Simulation summary

| formula | symmetry | case | method | remark | lattice thermal conductivity at 300 K (with only the defect's force-constant change) [W/(m K)] |
|---|---|---|---|---|---|
| 4H-carborundum | P6₃mc, no. 186 | point defect Zn(C), hexagonal C position in the 4H lattice, charge q = +1, 3 unpaired e⁻, free-carrier scattering omitted, defects at 1E20/cm3, directional avg. | HSE06 (partly with r2SCAN force constants) + T-matrix and Boltzmann transport | the same calculation in r2SCAN missed its lab check on dopants that give free carriers; the defect's scattering is probably a little low; leaves out scattering by the defect's spin or reorientation; from a small supercell, whose images affect the defect strongly | 233 |